First-principles data

r²SCAN+rVV10 run on GaAlGe2Se2 in R3m, #160, (0001) surface plane, against: TiO2 (remark: from the mean of two unlike faces) finished: VBM depth below vacuum (semi-local functional) = 4.88 eV, E_vac − E_CBM (semilocal DFT) = 3.90 eV
the study of doping limits (r²SCAN+rVV10, against HSE06's band edges) run on CdSb2 in I4122, #98 finished: n-type Fermi-level limit below E_C = -0.65 eV, p-type Fermi-level pinning energy above the valence-band maximum = 0.30 eV, lower of the n-type and p-type doping limits = -0.65 eV
r2SCAN meta-GGA run on ZnGa2SnN4 in I-4, #82 finished: formation enthalpy = -0.36 eV per atom
r2SCAN meta-GGA run on RhSiAsP in P21, (101) surface finished: γ_surf = 1.41 J m⁻²
r2SCAN meta-GGA run on Bi2PtSe2 in P1 finished: incompressibility = 39 GPa
an optimally tuned hybrid (PBE-based) run on Cu2Cd2Zn5GeS10 in Pmm2, #25 finished: optimally tuned short-range exact-exchange fraction = 34.8 %, spread of the WF selected for tuning = 2.42 Å²
r2SCAN meta-GGA run on Zr4NbHgCdTlB8 in P31m finished: formation enthalpy = -0.76 eV per atom
r²SCAN+U run on Sr3Cu3Mn2O4S3 in P2, #3 finished: maximum local magnetic moment = 3.92 Bohr magnetons, magnetization = 0.00 T, absolute value of the spin polarization at E_F = 0.00 %, magnetic energy difference ΔE = E_other − E_FM (lowest-energy other order) = -22 meV per magnetic atom
r²SCANh run on Ag15InAl16Te8S24 in P1, #1 finished: bandgap calculated with spin–orbit coupling (SOC) = 1.95 eV
r2SCAN meta-GGA run on La2TaN2S2 in I4/mmm, #139 finished: volume = 18.1 Å³/atom
r2SCAN meta-GGA run on Tb2Co7B3 in P6/mmm, #191 (remark: 4f moments left out) finished: net spin moment = 0.47 μB per atom; vs experiment: saturation moment per atom 0.883 μB
r²SCAN+rVV10 run on Hf3Ru4Bi in Im-3m finished: formation enthalpy = -0.51 eV per atom